At the GGA-PBEsol level, LiV2Mo4N8 (Cmcm) shows a bulk modulus of 270 GPa.
According to r²SCAN+rVV10, GeSe₂Sn (No. 26) has a bulk modulus of 30 GPa.
According to r²SCAN, CoNi₈Si₂ (No. 71) has a bulk modulus of 212 GPa.
According to r²SCAN+U, Cu₅FeGa₄O₁₃Sc₂ (No. 187) has a bulk modulus of 168 GPa.